Simulation summary

compound	case	functional	remark	result
bare Al(111) substrate	ordered monolayer of the thiol C10H5F17S (R-SH → RS* + ½ H2, R = 1H,1H,2H,2H-perfluorodecyl), 2.9 molecules per nm², 1 per cell	BEEF-vdW on rev-vdW-DF2 geometries	not checked against measurements; a thicker slab binds a little more weakly	per-molecule reaction energy ΔEr (from the uncoated surface and gaseous reactant, ΔEr < 0 favorable) -1.68 eV
bare Rh(111) substrate	ordered monolayer of the thiol C11H24OS (R-SH → RS* + ½ H2, R = 11-hydroxyundecyl), 5.36 molecules per nm², 1 per cell	BEEF-vdW on rev-vdW-DF2 geometries	not checked against measurements	per-molecule reaction energy ΔEr (from the uncoated surface and gaseous reactant, ΔEr < 0 favorable) -2.29 eV; work function of the surface without the monolayer 5.36 eV
bare AlN(10-10)	ordered monolayer of the carboxylic acid C5H10O2 (R-COOH → RCOO* + H*, R = butyl, H* on a surface anion), 2.59 molecules per nm², 2 per cell	rev-vdW-DF2	not checked against measurements	per-molecule reaction energy ΔEr (from the uncoated surface and gaseous reactant, ΔEr < 0 favorable) -4.81 eV; area-normalized reaction energy with respect to the uncoated substrate and the vapor (negative values favorable) -12.5 eV/nm²
bare WC(0001), ending in W	ordered monolayer of the thiol C18H38S (R-SH → RS* + ½ H2, R = octadecyl), 3.9 molecules per nm², 2 per cell	optB88-vdW on rev-vdW-DF2 geometries	not checked against measurements	per-molecule reaction energy ΔEr (from the uncoated surface and gaseous reactant, ΔEr < 0 favorable) -4.56 eV
bare Pt(111)	ordered monolayer of the alcohol C8H18O (R-OH → RO* + ½ H2, R = octyl), 4.28 molecules per nm², 2 per cell	BEEF-vdW on rev-vdW-DF2 geometries	not checked against measurements	per-molecule reaction energy ΔEr (from the uncoated surface and gaseous reactant, ΔEr < 0 favorable) 0.22 eV; work function of the surface without the monolayer 5.92 eV
bare wurtzite ZnO(10-10)	ordered monolayer of the carboxylic acid C19H38O2 (R-COOH → RCOO* + H*, R = octadecyl, H* on a surface anion), 2.98 molecules per nm², 1 per cell	r2SCAN+rVV10 on rev-vdW-DF2 geometries	not checked against measurements	per-molecule reaction energy ΔEr (from the uncoated surface and gaseous reactant, ΔEr < 0 favorable) -3.90 eV
bare Au(111) substrate	ordered monolayer of the carboxylic acid C12H22O2 (R-COOH → RCOO* + ½ H2, R = undec-10-enyl), 4.58 molecules per nm², 1 per cell	r2SCAN+rVV10 on rev-vdW-DF2 geometries	not checked against measurements; without the herringbone reconstruction	per-molecule reaction energy ΔEr (from the uncoated surface and gaseous reactant, ΔEr < 0 favorable) -0.63 eV; work function of the surface without the monolayer 5.25 eV
bare Cu(110) substrate	ordered monolayer of the thiol C8H18S (R-SH → RS* + ½ H2, R = octyl), 3.72 molecules per nm², 1 per cell	rev-vdW-DF2	not checked against measurements; without the metal adatoms that real thiolates bind; a thicker slab binds a little more weakly	per-molecule reaction energy ΔEr (from the uncoated surface and gaseous reactant, ΔEr < 0 favorable) -2.04 eV; area-normalized reaction energy with respect to the uncoated substrate and the vapor (negative values favorable) -7.6 eV/nm²